Crystal  Symmetry  System  Functional  Remark  Result  measured
Pd5CuSn6  P-3m1, trigonal  -  SevenNet-l3i5 (machine-learned potential)  -  elastic modulus C44 35.41 GPa  -
Pb2NiSe2Te  P3m1  -  MACE-MPA-0 (machine-learned potential)  doubtful: it relaxed to a cell whose proportions differ from the given one's by over 8%  elastic modulus C44 34.43 GPa  -
SrAl2TiO6  P4/mmm, tetragonal  -  MACE-MPA-0 (machine-learned potential)  -  elastic modulus C44 89.60 GPa; polycrystalline Poisson's ratio ν (Hill average) 0.261; longitudinal sound velocity v_l (polycrystalline) 8.311 km/s; aggregate shear-wave velocity V_S 4.724 km/s; Debye temperature (elastic) 722.6 K  -
Sc2GaN3  I4/mmm, tetragonal  -  PET-OMat-S (machine-learned potential)  -  elastic modulus C44 145.2 GPa; polycrystalline Poisson's ratio ν (Hill average) 0.220; longitudinal sound velocity v_l (polycrystalline) 8.472 km/s; aggregate shear-wave velocity V_S 5.077 km/s; Debye temperature (elastic) 750.2 K  -
In2AlN3  I-4m2, tetragonal  -  PET-MAD-S 1.6 (machine-learned potential)  -  elastic modulus C44 108.5 GPa; polycrystalline Poisson's ratio ν (Hill average) 0.292; empirical Vickers hardness estimate 11.62 GPa; longitudinal sound velocity v_l (polycrystalline) 6.584 km/s; aggregate shear-wave velocity V_S 3.566 km/s; Debye temperature (elastic) 495.6 K  -
TiCrN2  P4/mmm  -  MACE-MPA-0 (machine-learned potential)  -  elastic modulus C44 67.50 GPa; polycrystalline Poisson's ratio ν (Hill average) 0.318; longitudinal sound velocity v_l (polycrystalline) 7.356 km/s; aggregate shear-wave velocity V_S 3.803 km/s; Debye temperature (elastic) 613.5 K  -
CdFeO2  P4/mmm  -  PET-OMat-S (machine-learned potential)  -  elastic modulus C44 47.42 GPa; polycrystalline Poisson's ratio ν (Hill average) 0.383; longitudinal sound velocity v_l (polycrystalline) 5.151 km/s; aggregate shear-wave velocity V_S 2.244 km/s; Debye temperature (elastic) 326.5 K  -
zirconium(III) nitride (ZrN)  Fm-3m, cubic  on the lattice of TiN  LDA  -  elastic modulus C44 128.8 GPa; polycrystalline Poisson's ratio ν (Hill average) 0.334; longitudinal sound velocity v_l (polycrystalline) 10.58 km/s; aggregate shear-wave velocity V_S 5.286 km/s; Debye temperature (elastic) 846.5 K  unstrained ZrN (B1, Fm-3m): Debye temperature 515 K (calorimetric, computed per mole of metal atoms only, low-temperature specific heat)
Hg2ZnN2  I4/mmm, tetragonal  -  PET-MAD-S 1.6 (machine-learned potential)  -  elastic modulus C44 18.10 GPa  -
ScInGa2O6  P-3m1, trigonal  -  SevenNet-l3i5+D3(BJ) (machine-learned potential)  -  elastic modulus C44 94.61 GPa; polycrystalline Poisson's ratio ν (Hill average) 0.315; longitudinal sound velocity v_l (polycrystalline) 6.973 km/s; aggregate shear-wave velocity V_S 3.627 km/s; Debye temperature (elastic) 536.3 K  -
B2 ZrRu  Pm-3m, cubic  -  r²SCAN  -  elastic modulus C44 69.52 GPa; m.p. 2422 K; polycrystalline Poisson's ratio ν (Hill average) 0.301; longitudinal sound velocity v_l (polycrystalline) 5.820 km/s; aggregate shear-wave velocity V_S 3.106 km/s; Debye temperature (elastic) 399.1 K  melting point 2373 K (CsCl type)
trisodium antimonide (Na3Sb)  P6_3/mmc, hexagonal  on the lattice of Na3As  PET-OMAD-S (machine-learned potential)  -  elastic modulus C44 11.37 GPa; polycrystalline Poisson's ratio ν (Hill average) 0.279; longitudinal sound velocity v_l (polycrystalline) 4.298 km/s; aggregate shear-wave velocity V_S 2.379 km/s; Debye temperature (elastic) 270.4 K  -